DFT results

PBE run on tetragonal Ti2Sn3O10 (P-421m) (remark: without LO-TO splitting) finished: top optical phonon = 733 cm⁻¹
PET-OMat-S (machine-learned potential) run on rhombohedral Al2SbCl (R-3m) (remark: without LO-TO splitting) finished: top optical phonon = 230 cm⁻¹